First-principles data

## CsI, slab model of the (110) surface, ~10 Å thick, outermost Cs replaced by K
LDA results
electron affinity (EA): 2.27 eV

## ScAlN2 [P4/mmm], (110) surface, 6.5 Å film
PBE results
electron affinity (EA): 2.45 eV

## MgO [Fm-3m], (110) surface, 6.0 Å film
PBE results
electron affinity (EA): 2.41 eV
observed: MgO (Fm-3m): electron affinity 1 eV

## β-PtI2, (001) surface plane, d_slab = 10.0 Å
LDA results
electron affinity (EA): 5.24 eV